Calculated properties

r2SCAN predicts that La₄Pd₁₂Cu (space group Im3̄m, #229) has a Tc with μ* = 0.10 of 0.00 K and a Tc with μ* = 0.16 of 0.00 K. r2SCAN gives half-Heusler HfPdSn (remark: without LO-TO splitting) a highest optical phonon frequency at Γ of 189 cm⁻¹.